Computed values

| Crystal | System | Theory | net magnetization [Bohr magnetons per atom] |
|---|---|---|---|
| L12 Mn₃Pt | uniaxial [110] strain of +1.2% | DFT-r2SCAN | 3.09 |